Computed values

compound  space group  case  method  remark  result
aqueous oxidation of the Si-H bond of Si(CH3)3-H (a cluster model of hydrogen-rich SiC or SiCO) by HO2⁻  -  +3 explicit H2O, 1 M etchant, 1-step oxidation, alternative to the lowest route found  LC-ωPBE-D3(BJ)/SMD//B3LYP-D4  this method missed its lab check  Gibbs free energy barrier at 25 °C (largest rise from the reactants or any preceding minimum) 137.5 kJ mol⁻¹
carbon  Fd-3m  point defect Mo_C, charge -1, spin 1/2, about D2d symmetry, nucleus: C with 4 C at 1.50 to 1.56 Å, 2.59 Å from the atom with the most spin, mean of 8 alike  r²SCAN on HSE06 geometries  in a test radical the isotropic part was over 25% off the all-electron value  isotropic ¹³C hyperfine coupling constant 9.56 MHz; axial component b of the carbon-13 hyperfine tensor (A∥ = a + 2b) 1.34 MHz
reconstructed α-cristobalite SiO2(101) bearing NH2, after substitution of 2.5 NH2/nm² by F  -  1.63 nm² surface cell  r²SCAN+rVV10  the surface is metastable, as it has a lower form  change in vacuum level on surface modification, aligned to the potential in the slab interior 1.25 eV
HfO2  Pca21  Si on Hf's site next to Ta on Hf's site, charge -2, spin 1/2, about C1 symmetry, nucleus: Hf with 7 O at 2.03 to 2.25 Å, 3.48 Å from the atom with the most spin  PBEsol on HSE06 geometries  the electron may be partly the host's own  spin density integrated over the atom's Voronoi cell 0.003 electrons